formula; case; functional; remark; ⁷⁵As nuclear quadrupole coupling constant [MHz]; asymmetry parameter η; spin-up minus spin-down electron count in the atom's Voronoi cell [electrons]; net s-electron spin within the atom's projector augmented-wave sphere [electrons]; site-projected net spin of p character (PAW sphere) [electrons]; d-orbital spin population in the atom's PAW sphere [electrons]
cubic gallium(III) arsenide; gallium-sulfur pair (Ga_{As}–S_{As}), charge +1, spin 1, about Cs symmetry, nucleus: As with 4 Ga at 2.45 to 2.47 Å, 4.01 Å from the atom with the most spin, mean of 2 alike; hybrid DFT (HSE06); the ground state is unsure; 18.9; 0.75; 0.063; 0.002; 0.035; 0.001